r2SCAN+rVV10 predicts that the band of the O-H stretch of OH bonded to Si (one mode per cell) at the reacting site after the step O-H* + Hf(OMe)4 → O-Hf(OMe)3* + MeOH on hydroxylated α-cristobalite SiO2(101) (single silanols, 4.9 OH/nm²) (1.6 nm² per periodic cell) (remark: the product may have lower forms) has an average bond length for the stretching mode of 0.962 Å and a Cartesian interatomic force constant along the bond of 49.6 eV/Å².
DFT-HSE06 gives monoclinic (P21/c) HfO2 with Al on 12.5% of the cation sites and Ta on 12.5% of the cation sites (stress-free, one quasi-random Hf24Al4Ta4O64 cell) (remark: not checked against measurements) a calculated bandgap (counting any defect levels) of 5.13 eV.